Calculated properties

DFT (PBEsol) run on VCoNiSi3 (R3m) finished: volume per atom = 12.9 Å³ per atom
DFT-LDA run on La2HgPbSi2 (Imm2), (010) surface, 6.8 Å film finished: near-Fermi-level density of states (DOS, window half-width ≈ 0.2 eV) = 0.633 states/eV per atom
optB88-vdW run on TiPtSi (F-43m), (110) surface, 6.3 Å film (remark: doubtful: it includes the strain energy of another functional's geometry) finished: γ_surf = 2.33 J m⁻²
DFT (PBEsol) run on CaB2PtO6 (#148), Si_{B} defect, 25% Si finished: net magnetic moment of the simulation cell (spin only) = 1 Bohr magnetons, max. atomic spin moment ms = 0.510 Bohr magnetons
DFT (PBE) run on Cs2Au2Br3Cl3 (Fmm2), (110) surface, 8.0 Å film (remark: doubtful: the k-mesh, or the interpolation on it, may be too coarse) finished: EA = 5.26 eV
DFT (PBEsol) run on W2Mo (Fmmm), (010) surface, 11.1 Å film finished: work function Φ = 4.77 eV
PBE+D3 run on Hg2MgTe3 (#119), (100) slab, 4.6 Å film finished: EA = 3.45 eV
DFT (PBEsol) run on Mo4SSe7 (#8), free-standing 2D crystal, 2 layers finished: average electron effective mass = 0.56 m_e
PBE+D3(BJ) run on H4MgZnO4 (#12) finished: average bond length from Zn to its 6 closest atoms = 2.132 Å, average bond length from Mg to its 6 closest atoms = 2.097 Å
r2SCAN meta-GGA run on RbBF4 (#63), neutral V_{F} defect (site 2 of 2), 36-atom cell, from the pure elements (remark: doubtful: it includes the strain energy of another functional's geometry) finished: E_form = 6.65 eV
HSE06 hybrid DFT run on PNbS4 (#82), Mo_{Nb} defect, 1 in 8 finished: max. atomic spin moment ms = 0.798 Bohr magnetons
DFT (PBEsol) run on K2Ag2SiGeO6 (C2), Zn substituting for Ag (site 2 of 2), 1 in 6 finished: lattice parameter a = 6.033 Å, lattice constant b = 10.92 Å, c = 5.306 Å, mean dopant-site bond length (CN = 2) = 1.860 Å, volume change per atom = -0.854 %
DFT (PBE) run on B2 AlCo, neutral V_{Co} defect, 32-atom cell (remark: doubtful) finished: net magnetic moment of the simulation cell (spin only) = 0.806 Bohr magnetons
SevenNet-l3i5 (machine-learned potential) run on VTaC2 (P4/mmm), (110) surface, 10.8 Å film finished: γ_surf = 1.67 J m⁻²
CHGNet 0.3.0 (machine-learned potential) run on hcp Zn (#194), (0001) slab, 10.2 Å film finished: γ_surf = 0.25 J m⁻²; vs observed: surface energy 0.575 J/m² (hcp, single crystal, (0001) face, cleavage)
DFT-LDA run on SnGe2SeTe2 (#8), (010) slab, 10.4 Å film finished: EA = 4.23 eV
r2SCAN+D3(BJ) run on MoVS4 (P-6m2) finished: near-Fermi-level density of states (DOS, window half-width ≈ 0.4 eV) = 0.147 states/eV per atom, spin polarization near EF = -34.89 %, max. atomic spin moment ms = 0.887 Bohr magnetons
DFT (PBEsol) run on ilmenite TiNiO3 (#148), (0001) slab, 13.6 Å film finished: net magnetization = 0.39 Bohr magnetons per atom
r2SCAN meta-GGA run on Pd3P2S8 (#164), free-standing 2D crystal, 3 layers finished: direction-averaged hole mass mh (harmonic mean) = 1.215 m_e
PBE+D3(BJ) run on BiSbSeTe2 (#6) finished: volume per atom = 31.0 Å³ per atom
r2SCAN meta-GGA run on MoTiN2 (#25), neutral Mo_{Ti} defect, 32-atom cell finished: mean outward NN displacement Δr around the defect = -0.001 Å, largest host-atom relaxation distance = 0.019 Å
DFT (PBEsol) run on MoTi3N2 (#44), (010) slab, 6.2 Å film finished: γ_surf = 2.12 J m⁻²
DFT (PBEsol) run on InAlB3N5 (#8) finished: average bond length from Al to its 4 closest atoms = 1.874 Å, average bond length from In to its 4 closest atoms = 2.075 Å
PW91 run on CuRu2Ti (#123), (110) slab, 4.3 Å film (remark: doubtful: it includes the strain energy of another functional's geometry) finished: γ_surf = 1.71 J m⁻²